Calculated properties

## individual Al ad-atom on Al(111) whose topmost layer has one in four atoms replaced by Ti
RPBE results
remark: not checked against measurements; the added element's arrangement is assumed
minimum activation energy for surface diffusion by hopping: 0.072 eV

## single adsorbed platinum atom on (111)-oriented iridium strained 1.5% in biaxial tension
PBEsol results
remark: not checked against measurements
minimum activation energy for surface diffusion by hopping: 0.254 eV

## individual In atom on the (0001) surface of Zr
RPBE results
remark: the same calculation in r2SCAN+rVV10 missed its lab check on barriers; the program warned about an electronic state; the slab's magnetism may be an artefact
minimum activation energy for surface diffusion by hopping: 0.087 eV

## a single Zn adatom on monolayer MoTe2
rev-vdW-DF2 results
remark: the same calculation in r2SCAN+rVV10 missed its lab check on barriers
minimum activation energy for surface diffusion by hopping: 0.019 eV